Computed values

r²SCAN run on Ga2CuZr in P4/mmm, tetragonal finished: shear modulus G = 71 GPa, tensile modulus = 179 GPa
r²SCAN run on face-centered cubic platinum, (2 1 1) surface plane finished: work function Φ = 5.6 eV [expt.: Pt (Fm-3m): work function 5.32 eV (Richardson plot, thermionic emission)]
r²SCAN run on Tl5Pb in Cmmm, (021) surface finished: surface energy = 0.4 J m-2
HSE06, as a correction to r2SCAN+rVV10 run on Sr2CaTi3O9 in P4/mmm, (110) surface (remark: about 1.5 eV less on a face of like energy; the crystal distorts in a learned potential) finished: IP (HSE06) = 7.18 eV, depth of the HSE06 conduction band minimum below the vacuum level = 3.81 eV